First-principles data

| Compound | Space group | System | Theory | Thermopower S with 1e+18 carriers/cm³ at 900 K [μV/K] | Thermopower S with 1e+19 carriers/cm³ at 900 K [μV/K] | Thermopower S with 1e+20 carriers/cm³ at 900 K [μV/K] | Thermopower S with 1e+21 carriers/cm³ at 900 K [μV/K] |
|---|---|---|---|---|---|---|---|
| Rb$_{2}$AgAsS$_{4}$ | No. 2 | electrons in the conduction band | r2SCAN + SOC | -649 | -451 | -263 | -109 |